DFT results

rhombohedral ScLiO₂ [R3̄m] by r2SCAN (remark: doubtful) -> hole effective mass (harmonic mean over directions) 1.169 mₑ
Pb2AlNbO6 [Pmm2] by LDA -> hole effective mass (harmonic mean over directions) 0.490 mₑ
Tl2LiYI6 [Fm-3m] by LDA (VWN) (remark: doubtful) -> hole effective mass (harmonic mean over directions) 0.926 mₑ
CsRbCaH4 [I4mm] by mTASK -> hole effective mass (harmonic mean over directions) 1.831 mₑ
trigonal Sc₃InAl₂N₆ [P3m1] by BLYP -> hole effective mass (harmonic mean over directions) 0.650 mₑ
orthorhombic scandium orthotantalate [Cmmm] by PBEsol -> hole effective mass (harmonic mean over directions) 2.102 mₑ, Hill shear modulus 96.21 GPa, Hill-averaged Young's modulus 249.2 GPa, Poisson's ratio (Voigt–Reuss–Hill average) 0.295, longitudinal sound velocity vl (polycrystalline) 6.971 km/s
trigonal magnesium tellurite molybdate [P312] by PBEsol+SOC -> hole effective mass (harmonic mean over directions) 1.196 mₑ
CdZn3Se3Te [R3m] by mBEEF -> hole effective mass (harmonic mean over directions) 0.295 mₑ
SrBiPO6 [P312] by PBEsol (remark: doubtful) -> hole effective mass (harmonic mean over directions) 4.222 mₑ
rhombohedral ordered Mg₀.₅Zn₀.₅Se [R3̄m] by mBJ (remark: doubtful) -> hole effective mass (harmonic mean over directions) 0.644 mₑ
tetragonal Mg₂HgZnSe₄ [P4̄m2] by PBEsol -> hole effective mass (harmonic mean over directions) 0.290 mₑ, Hill shear modulus 16.69 GPa, Hill-averaged Young's modulus 45.25 GPa, single-crystal elastic constant C11 80.68 GPa, single-crystal elastic constant C12 30.49 GPa
Mg3Cd3S4Te2 [P3m1] by LDA -> hole effective mass (harmonic mean over directions) 0.382 mₑ
rhombohedral GePTe₃ [R3̄] by r2SCAN+D3(BJ) (remark: doubtful: it relaxed to a cell whose proportions differ from the given one's by over 8%) -> hole effective mass (harmonic mean over directions) 0.510 mₑ
cubic barium aluminum niobate [Fm3̄m] by r2SCAN (remark: doubtful) -> hole effective mass (harmonic mean over directions) 1.231 mₑ
MgTiIrIn [F-43m] by LDA -> hole effective mass (harmonic mean over directions) 0.707 mₑ, Hill shear modulus 44.82 GPa, Hill-averaged Young's modulus 122.9 GPa, single-crystal elastic constant C11 180.5 GPa, single-crystal elastic constant C12 147.4 GPa
tetragonal BaYTe₂F [P4/mmm] by GLLB-SC -> hole effective mass (harmonic mean over directions) 0.455 mₑ